Simulation summary

BaAlBO3F2 (P-62c) | SevenNet-0 (machine-learned potential) | heat of formation -3.21 eV/atom